We ran r2SCAN on HSE06 geometries on a pair made of a Ge vacancy and an interstitial F atom (V_Ge–F_i) in zinc-blende SiGe (an ordered alloy, charge -2, spin 1/2, about Cs symmetry, nucleus: Si with 4 Ge at 2.39 to 2.41 Å, 2.39 Å from the atom with the most spin, mean of 2 alike) (remark: the isotropic part lacks core polarization) and found that its ²⁹Si isotropic hyperfine coupling constant is -9.40 MHz and its A_dip(²⁹Si) (A∥ = A_iso + 2A_dip) is -2.27 MHz.
When Si-site B (BSi) in β-silicon nitride (charge 0, spin 1/2, about Cs symmetry, nucleus: Si with 4 N at 1.73 to 1.75 Å, 4.13 Å from the atom with the most spin, mean of 2 alike) is calculated with PBEsol on HSE06 geometries (remark: the isotropic part lacks core polarization), the ²⁹Si isotropic hyperfine coupling constant is 2.01 MHz and the A_dip(²⁹Si) (A∥ = A_iso + 2A_dip) is -0.14 MHz.
When a pair made of a Zn substitutional and an interstitial F atom (Zn_Si–F_i) in silicon-I (charge 0, spin 1/2, about Cs symmetry, nucleus: Si with 3 Si at 2.32 to 2.34 Å and 1 Zn at 2.51 Å, with the most spin) is calculated with DD-PBE0 on HSE06 geometries (remark: the isotropic part lacks core polarization), the ²⁹Si isotropic hyperfine coupling constant is -69.9 MHz and the A_dip(²⁹Si) (A∥ = A_iso + 2A_dip) is -36.9 MHz.
When a vacancy of O in α-quartz SiO2 [P3221] (charge -1, spin 1/2, about C1 symmetry, nucleus: Si with 3 O at 1.67 to 1.70 Å and 1 Si at 2.43 Å, with the most spin) is calculated with hybrid DFT (HSE06) (remark: a lower, rearranged state exists; the isotropic part lacks core polarization), the ²⁹Si isotropic hyperfine coupling constant is -660 MHz and the A_dip(²⁹Si) (A∥ = A_iso + 2A_dip) is -31.5 MHz.
When a pair made of C-site O and C-site O (OC–OC) in 4H-silicon carbide (4H polytype, charge -1, spin 1/2, on the hexagonal site of C and the hexagonal site of C, about C1 symmetry, nucleus: Si with 3 C at 1.94 to 1.98 Å and 1 Si at 2.35 Å, 2.9 Å from the atom with the most spin) is calculated with PBEsol on HSE06 geometries (remark: the isotropic part lacks core polarization), the ²⁹Si isotropic hyperfine coupling constant is -23.2 MHz and the A_dip(²⁹Si) (A∥ = A_iso + 2A_dip) is -6.18 MHz.
We ran DD-PBE0 on HSE06 geometries on Si on the Hf site (SiHf) in zircon-type hafnium silicate (charge -1, spin 1/2, about C1 symmetry, nucleus: Si with 3 O at 1.74 to 1.78 Å, part of the defect and with the most spin) (remark: the isotropic part lacks core polarization) and found that its ²⁹Si isotropic hyperfine coupling constant is -2643 MHz and its A_dip(²⁹Si) (A∥ = A_iso + 2A_dip) is -49.2 MHz.